Compound, System, Method, Hirshfeld charge on the Mg atom [e], Hirshfeld charge on the cyclopentadienyl ligand [e], Hirshfeld charge on the silyl ligand [e], Hirshfeld spin population on the Mg atom, Hirshfeld spin population on the cyclopentadienyl ligand, Hirshfeld spin population on the silyl ligand
gaseous MgCp(SiH3)⁻, "doublet, anion of: (cyclopentadienyl)(silyl)magnesium", ωB97X-D3(BJ), 0.06, -0.54, -0.52, 0.67, 0.14, 0.18